First-principles data

Task: estimate the PET-OMAD-S (machine-learned potential) result for the (010) surface of In2GaAlAs4 (Cm) (10.5 Å film).
Answer: surface energy 0.59 J/m²

Q: What does PET-MAD-S 1.6 (machine-learned potential) give for the (11-20) surface of LiCl (P63mc) (11.8 Å film)?
A: The surface energy is 0.24 J/m².

Task: estimate the PBEsol result for a (100) slab of tetragonal ZrO2 (21.7-Å-thick slab) (remark: doubtful: it includes the strain energy of another functional's geometry).
Answer: surface energy 1.14 J/m²
In the lab, ZrO2 (tetragonal, P42/nmc) shows a mean surface energy of 0.9 J/m² (nanostructure, surface enthalpy, nanocrystalline samples, area from XRD crystallite size, oxide melt solution calorimetry).

Q: What does PBEsol give for the (001) surface of CsI (Fm-3m) (3.8 Å film)?
A: The surface energy is 0.09 J/m².